Computed values

Formula  System  Functional  Remark  Result
gas-phase dissociative ionization e⁻ + NiMe → Ni⁺ + CH3 + 2 e⁻  -  CCSD(T)//ωB97X-D3(BJ)  not checked against measurements  thermodynamic threshold energy at 0 K 10.19 eV
product adduct in the gas-phase ligand-exchange reaction of Ti(CH3)Cl3 with AlH3 to give TiHCl3 and AlH2(CH3)  spin multiplicity 1  ωB97X-D3(BJ)  -  Mayer bond order of the additional Cl–Al bond between the two reactants 0.64; Hirshfeld partial charge summed over the first reactant's atoms -0.10 e
a-InGaZnO (In:Ga:Zn = 1:4:1)  Ga atom (bonded to 5 O at 1.85 to 2.08 Å), pristine, quenched model 1  r2SCAN meta-GGA  such values missed their lab check; a learned potential made the glass  ⁷¹Ga QCC (C_Q) -12.7 MHz; EFG tensor asymmetry 0.57
the reaction SiI2* → SiI* + I* on Si-terminated TiSi(210) (axes b < c < a)  -  rev-vdW-DF2  this method missed its lab check; a bond is so stretched that an adsorbate may be little more than its pieces  transition-state energy relative to the adsorbed reactant 0.14 eV
*Al(CH3)2Cl + *ScBr3 → *Al(CH3)2BrCl + *ScBr2 on the mixed Al/Sc-terminated Al3Sc(111) surface  -  harmonic transition-state theory on rev-vdW-DF2  this method missed its lab check on barriers; a lower path, on which other bonds change too, may exist; only an estimate, as no saddle converged  log10 of the forward rate constant in s⁻¹ at 200 °C, per site at unit coverages -1.6; log10 of the forward rate constant in s⁻¹ at 300 °C, per site at unit coverages 1.0; log10 of the forward rate constant in s⁻¹ at 400 °C, per site at unit coverages 2.9; log10 of the backward rate constant in site⁻¹ s⁻¹ at 300 °C and unit coverages 10.0
a free-standing (001) film of 4 cation layers cut from monoclinic (P21/c) HfO2  with 2 × (O replaced by 2 F) on each face per 26 Å² cell  HSE06 on r²SCAN+rVV10 geometries  not checked against measurements; the k-mesh can miss a band edge  ionization energy averaged over both surfaces 10.56 eV; mean of the top- and bottom-surface EAs 4.58 eV; computed band gap (counting any surface states) 6.0 eV
ferroelectric orthorhombic phase of HfO2 with 12.5% Si on cation sites, the dopants filling neighbouring cation layers perpendicular to [100] one after another  stress-free Hf28Si4O64 supercell, lowest-barrier unconstrained polarization reversal pathway found in 32 f.u.  HSE06 on r²SCAN+rVV10 geometries  the saddle is unconfirmed  computed band gap (at the transition state) 5.8 eV
HfO2 in the polar orthorhombic Pca2_1 structure with La replacing 6.25% and Y replacing 6.25% of the cations, charge-balanced by vacancies on 3.12% of the O sites  no applied stress, random alloy modelled by one Hf28La2Y2O62 SQS, single-domain, axis convention: 1 the longest axis, 3 parallel to P on the fluorite-referenced branch  r²SCAN+rVV10  -  clamped-ion piezoelectric coefficient e33 0.48 C/m²; internal-relaxation part of the piezoelectric stress coefficient e33 -1.47 C/m²; C33 (clamped-ion) 434 GPa
TiO2 in the rutile structure with Si occupying 3 of the Ti sites in 8 formula units  one quasi-random cell, stress-free, space group P-1, the ideal rutile cell's axes a ≤ b  r²SCAN+rVV10  this method missed its lab check; functionals give different space groups; undoped rutile TiO2 comes out much too soft  soft-mode frequency ω_s in the a direction 106 cm-1; soft-mode frequency (E ∥ b) 106 cm-1; soft TO mode frequency for E ∥ c 202 cm-1; soft-mode fraction of the ionic dielectric constant along a 0.35; proportion of the ionic dielectric response along b arising from the soft phonon 0.47; relative weight of the soft mode in the phonon part of the permittivity (E ∥ c) 0.11
step from Si3H8* + F* to SiH3SiH2SiH2* + HF* on the C49-TiSi2(021) slab terminated by silicon (axes chosen so that b > c > a)  -  harmonic transition-state theory on RPBE//rev-vdW-DF2  an adsorbate has partly split; the surface itself rearranges; a lower path, on which other bonds change too, may exist; a much lower path may exist  log10 of the forward rate constant in s⁻¹ at 200 °C, per site at unit coverages -10.7; log10 of the forward rate constant in s⁻¹ at 300 °C, per site at unit coverages -6.5; log10 of the forward rate constant in s⁻¹ at 400 °C, per site at unit coverages -3.5
GaN (wurtzite), Sr content 4.17% and Zr content 4.17% of cation sites  zero stress, one Ga44Sr2Zr2N48 special quasirandom structure (SQS), single-domain  HSE06 hybrid DFT  not checked against measurements  piezoelectric modulus e33 0.96 C/m²; piezoelectric modulus e31 -0.42 C/m²; piezoelectric modulus e15 -0.30 C/m²; e31,f -0.71 C/m²
the reaction C2H5* → CH3CH* + H* on Si-terminated tetragonal WSi2(112)  -  harmonic transition-state theory on rev-vdW-DF2  this method missed its lab check on barriers; the barrier may be too low, as DFT didn't follow the whole path  log10 k_fwd (s⁻¹) at 200 °C -2.5; log10 k_fwd (s⁻¹) at 300 °C 0.1; log10 k_fwd (s⁻¹) at 400 °C 2.0